crystal	case	method	remark	Cl 2p3/2 core-level binding energy (CLBE, from the surface's pre-adsorption vacuum level, aligned to one measured peak) [eV]
hydroxylated monoclinic HfO2(-111), with 2.3 terminal OH and 2.3 bridging OH per nm²	Cl atom (bonded to Nb, and to Hf of the surface; Cl-Nb 2.51 Å, Cl-surface Hf 2.61 Å) of intact adsorbed NbCl5, coverage 0.76 per nm²	PBEsol ΔSCF on r²SCAN+rVV10 geometries	its lab check passed, but had no case like this; a bond of the surface opens	204.06